DFT results

At the r2SCAN meta-GGA level, Ti4W2Si3C3 (space group C2/c) shows an unscreened free-electron (Drude) plasma energy of 3.48 eV, a lowest principal unscreened plasma frequency of 2.59 eV, a lowest bulk plasmon energy of 21.80 eV, a percentage of solar radiation absorbed by an opaque slab of 44 %, a luminous transmittance T_lum for a 10 nm thin film of 28 % and a width of the energy range where the principal components of Re ε differ in sign of 0.00 eV.
At the r2SCAN meta-GGA level, Fe3CoPt6 (space group P21/m) shows a saturation magnetization of 1.18 T and a spin polarization at the Fermi level of -45 %.